Calculated properties

compound; space group; functional; result
GaNi2Y2; #71; r2SCAN; bulk modulus 99 GPa
ScAsO4·H2O; #15; r2SCAN+rVV10; calculated band gap 4.9 eV
CaCu2La2O6; #139; r2SCAN; volume per atom 13 Å^3/atom
KNbSe2; #194; PBE; net magnetic moment μ 0.0 Bohr magnetons per atom